{"formula": "Ir-Co compound IrCo", "sg": "No. 141", "xc": "r2SCAN", "D(E) averaged from about 0.2 eV below to about 0.2 eV above E_F [states/eV per atom]": 1.041, "average Fermi velocity [10⁵ m/s]": 3.697, "spin polarization ratio near the Fermi energy [%]": -29.86, "maximum site-projected spin moment [μB]": 1.808}
{"formula": "Nb5Ni2", "sg": "I4/mmm", "case": "on the lattice of Nb5Pd2", "xc": "HSE06", "D(E) averaged from about 0.2 eV below to about 0.2 eV above E_F [states/eV per atom]": 0.869}